{"compound": "manganese disulfide", "space_group": "P6_3mc", "method": "MS1", "net magnetic moment μ [Bohr magnetons per atom]": 1.00}
{"compound": "RbCuO2 (rubidium copper oxide)", "space_group": "C2/c", "method": "HSEsol", "computed band gap E_g [eV]": 3.03}
{"compound": "Ba2SrAu3O6 (barium strontium gold oxide)", "space_group": "C2/m", "method": "DFT (PBEsol)", "average volume per atom [Å^3/atom]": 21.5}
{"compound": "MgZr6Sn intermetallic", "space_group": "P-6m2", "method": "r2SCAN meta-GGA", "unit cell dimension a [angstrom]": 6.330, "lattice parameter c [angstrom]": 5.167, "ρ_calc [g/cm³]": 6.393, "average nearest-neighbor distance [angstrom]": 3.133, "average distance from Zr to its 12 nearest neighbors [angstrom]": 3.167}
{"compound": "W3Cr2 intermetallic", "space_group": "P4/mmm", "method": "DFT (PBEsol)", "computed band gap E_g [eV]": 0.00}
{"compound": "CdGa2Se2Te2", "space_group": "C2", "system": "As on the Te site, 1 of 10 replaced", "method": "HSE06 hybrid DFT", "computed widest band gap in the vicinity of the Fermi level [eV]": 1.150, "computed HOMO-LUMO energy gap ΔE_HL [eV]": 1.150, "total magnetization of the cell [μ_B]": 1, "maximum site-projected spin moment [μ_B]": 0.427}
{"compound": "Ga8As5Sb3", "space_group": "P-4", "system": "neutral Ga-on-Sb antisite (site 1 of 2), 32-atom cell", "method": "HSE06 hybrid DFT", "computed widest band gap in the vicinity of the Fermi level [eV]": 0.525, "computed HOMO-LUMO energy gap ΔE_HL [eV]": 0.000}
{"compound": "CaScAu4", "space_group": "P4/mmm", "system": "(101) surface, 13.3 Å film", "method": "SevenNet-l3i5 (machine-learned potential)", "surface energy σ [J m⁻²]": 0.85}
{"compound": "IrRhGa8Al2 intermetallic", "space_group": "I422", "method": "HSE06 hybrid DFT", "density of electronic states g(E) within roughly 0.4 eV on either side of the Fermi level [states/eV per atom]": 0.286, "isotropic shear modulus μ (Hill approximation) [GPa]": 37.76, "isotropic Young's modulus in the Voigt–Reuss–Hill (VRH) scheme [GPa]": 101.2, "Γ-point frequency of the computational cell's topmost phonon branch [cm⁻¹]": 452.8, "mixing energy relative to IrGa4Al and RhGa4Al in the I4/mcm structure [meV/atom]": -0.872, "Poisson's ratio (Hill)": 0.340}
{"compound": "MoRu2 intermetallic", "space_group": "P3m1", "method": "DFT-LDA", "density of electronic states g(E) within roughly 0.4 eV on either side of the Fermi level [states/eV per atom]": 0.930}
{"compound": "HfZrGa6", "space_group": "P4/mmm", "system": "neutral Ga vacancy (next to 8 Ga, 2 Hf and 2 Zr), 32-atom cell", "method": "TM", "density of electronic states g(E) within roughly 0.4 eV on either side of the Fermi level [states/eV per atom]": 0.367}
{"compound": "Zr2TiGa2", "space_group": "C2/m", "method": "r2SCAN+SOC", "density of electronic states g(E) within roughly 0.4 eV on either side of the Fermi level [states/eV per atom]": 0.861}
{"compound": "NaAuSe2 (sodium gold selenide)", "space_group": "P2_1/c", "system": "neutral Au vacancy defect, 32-site supercell", "method": "r2SCAN+D3(BJ)", "total magnetization of the cell [μ_B]": 0.973, "maximum site-projected spin moment [μ_B]": 0.199}
{"compound": "Zr2PdH2 (zirconium palladium hydride)", "space_group": "I4/mmm", "system": "(100)-oriented surface, 6.3-Å-thick slab", "method": "HSE12s+SOC", "remark": "doubtful: it includes the strain energy of another functional's geometry", "surface energy σ [J m⁻²]": 1.76}
{"compound": "Sn5Ge7 (tin germanide)", "space_group": "P3m1", "method": "LAK", "computed HOMO-LUMO energy gap ΔE_HL [eV]": 0.000}
{"compound": "ordered AgBr0.5Cl1.5", "space_group": "Pm", "system": "2D slab, number of layers: 1", "method": "DFT-LDA", "computed band gap E_g [eV]": 0.00}
{"compound": "Zr2MoSi6", "space_group": "C222", "system": "(001) surface, 6.7 Å film", "method": "HSE06 hybrid DFT", "computed band gap E_g [eV]": 0.00}
{"compound": "rubidium hexaiodopalladate", "space_group": "I4/m", "system": "neutral I vacancy defect (5-fold site), 36-atom host supercell, chemical potentials taken from the elemental phases", "method": "r2SCAN meta-GGA", "ΔE_f [eV]": 0.77}
{"compound": "ordered TiSnS0.5Se3.5", "space_group": "P3m1", "method": "PBE0+SOC", "computed widest band gap in the vicinity of the Fermi level [eV]": 1.069, "computed HOMO-LUMO energy gap ΔE_HL [eV]": 1.069}
{"compound": "Nb12PtSn3 intermetallic", "space_group": "Pmmm", "system": "neutral Nb vacancy defect (site 5 of 5), 32-site supercell", "method": "r2SCAN meta-GGA", "density of electronic states g(E) within roughly 0.4 eV on either side of the Fermi level [states/eV per atom]": 0.932}
{"compound": "Ta5Pd2", "space_group": "I4/mmm", "system": "Sn substituting for Ta (next to 5 Pd and 9 Ta), 1 in 25", "method": "r2SCAN meta-GGA", "density of electronic states g(E) within roughly 0.4 eV on either side of the Fermi level [states/eV per atom]": 0.811}
{"compound": "Hf5TaRu6", "space_group": "Immm", "system": "(001) surface, 20.3 Å film", "method": "r2SCAN meta-GGA", "work function Φ [eV]": 4.32}
{"compound": "In2AlAs3 (indium aluminum arsenide)", "space_group": "C222_1", "method": "DFT (PBEsol)", "longitudinal sound speed in the polycrystalline material [km s⁻¹]": 4.469, "polycrystalline transverse sound velocity [km s⁻¹]": 2.450, "Debye temperature from elastic constants [K]": 273.8}
{"compound": "Rh8Co intermetallic", "space_group": "I4/mmm", "system": "(001)-oriented surface, 7.5-Å-thick slab", "method": "HSE06 hybrid DFT", "remark": "not the ground state", "computed band gap E_g [eV]": 0.00}